First-principles data

Compound; System; Functional; Remark; Solute binding energy at the most stable site relative to an interstitial site in bulk Si, negative if bound [eV]
interstitial H at the Σ3 (112)[1-10] symmetric tilt grain boundary in diamond-cubic Si; charge -1, one solute atom per 1.45 nm²; DD-PBE0; "not checked against measurements; no finite-size charge correction"; -0.63